Calculated properties

* HfO₂, recoiling O atom, monoclinic baddeleyite structure, axes a < b < c, β = 99°, bonded to 3 Hf, 192-atom cell at 0 K, kicked about 3° off [100], 34° from pointing at a bonded neighbour, on a line that passes 1.1 Å from the O atom 2.8 Å ahead, one trajectory after a recoil of 27.1 eV: r2SCAN molecular dynamics number of hafnium vacancies remaining 0.00, number of oxygen vacancies remaining 1, number of displaced atoms remaining (interstitial, off-site or antisite) 2, number of same-species replacements 1, distance between the initial and final positions of the primary knock-on atom (PKA) 4.6 angstrom
* β-phase Si₃N₄(0001), clean and reconstructed, one impact of a neutral 25 eV Ne atom, incident along the normal, aimed at a point 0.1 Å from the highest Si atom, on a line that passes 0.10 Å from Si 0.6 Å below the top and 1.66 Å from N at the top, slab at 0 K, depths below the host's highest atom, negative above it: r2SCAN molecular dynamics (remark: one trajectory, not a mean) projectile–nearest-atom separation at 35.7 fs 2.54 angstrom, projectile–nearest-atom separation at 45.1 fs 3.03 angstrom, projectile–nearest-atom separation at 54.4 fs 3.52 angstrom
* tetragonal GeO₂, Ga–Ga complex (Ga_Ge–Ga_Ge), charge 0, spin 1, about Cs symmetry, nucleus: Ga with 6 O at 1.89 to 2.06 Å, part of the defect, 2.06 Å from the atom with the most spin: r2SCAN on HSE06 geometries ⁶⁹Ga quadrupolar coupling constant CQ -13.1 MHz, net unpaired spin inside the atomic Voronoi polyhedron -0.007 electrons
* gaseous Zn(CF3)2, name: bis(trifluoromethyl)zinc: binary-encounter-Bethe (BEB) theory on G0W0 levels//ωB97X-D3(BJ) (remark: not checked against measurements) total ionization cross section at an incident electron energy of 100 eV 12.7 Å², total ionization cross section at an incident electron energy of 200 eV 12.0 Å², total ionization cross section at an incident electron energy of 500 eV 8.29 Å², total ionization cross section at an incident electron energy of 1000 eV 5.40 Å²